Computed values

1. Li3PS4 (I-42m, No. 121): PBE a 5.594 angstrom, lattice parameter c 10.22 angstrom, mass per unit volume 1.869 g/cm3, mean NN distance 2.218 angstrom, shortest interatomic contact 2.070 angstrom
2. MoW (Imma, No. 74): r2SCAN a 3.157 angstrom, unit-cell edge length b 4.469 angstrom, lattice parameter c 8.941 angstrom
3. NiSiTi (F-43m, No. 216): PBEsol a 5.521 angstrom, mass per unit volume 5.316 g/cm3, mean NN distance 2.390 angstrom, shortest interatomic contact 2.390 angstrom
4. AsRb3 (P63/mmc, No. 194): r2SCAN a 6.083 angstrom, lattice parameter c 10.74 angstrom; vs experiment: a = 6.05 Å (Na3As type)
5. AlGaIn2N4 (P3m1, No. 156): PBE a 3.364 angstrom, lattice parameter c 11.05 angstrom, mass per unit volume 5.865 g/cm3, mean NN distance 1.992 angstrom, shortest interatomic contact 1.879 angstrom
6. Al8TaTi (P2/m, No. 10): PBE a 5.123 angstrom, unit-cell edge length b 2.944 angstrom, lattice parameter c 11.28 angstrom
7. HfSnS4 (Imma), P substituting for S (next to 1 Hf and 2 Sn), 1 in 16: PBE a 7.278 angstrom, unit-cell edge length b 7.467 angstrom, lattice parameter c 10.82 angstrom, mean distance between the dopant and its 3 nearest neighbours 2.650 angstrom, relative variation of the volume per atom 1.777 %
8. TiAl (C2/m): PBEsol a 10.01 angstrom, unit-cell edge length b 2.930 angstrom, lattice parameter c 4.747 angstrom, mass per unit volume 3.916 g/cm3, mean NN distance 2.741 angstrom, cell angle beta (conventional cell) 114.3 °; vs experiment: TiAl (P4/mmm): density 3.8 g/cm³
9. Ge2Ni2Th (I4/mmm, No. 139), substitutional antimony on the germanium site, under +0.75% of biaxial strain in the (001) plane (on the ordered crystal's own axes), 10% Sb: PBEsol a 4.165 angstrom, lattice parameter c 9.643 angstrom, mean distance between the dopant and its 5 nearest neighbours 2.585 angstrom, relative variation of the volume per atom 1.179 %
10. HgIn2S4 (I41/amd, No. 141), substitutional tin on the indium site, 1 in 8: PBEsol a 7.715 angstrom, lattice parameter c 10.89 angstrom, mean distance between the dopant and its 6 nearest neighbours 2.638 angstrom, relative variation of the volume per atom 0.873 %
11. phenacite-type Ge3N4, substitutional carbon on the nitrogen site (site 1 of 2), 12.5% C: PBEsol a 8.163 angstrom, lattice parameter c 3.130 angstrom, mean distance between the dopant and its 3 nearest neighbours 1.894 angstrom, relative variation of the volume per atom 2.087 %
12. AlC2HfTa2 (P-6m2, No. 187), substitutional silicon on the aluminum site (next to 6 Al and 6 Ta), 1 in 6: PBE a 3.197 angstrom, lattice parameter c 18.94 angstrom, mean distance between the dopant and its 12 nearest neighbours 2.994 angstrom, relative variation of the volume per atom -0.649 %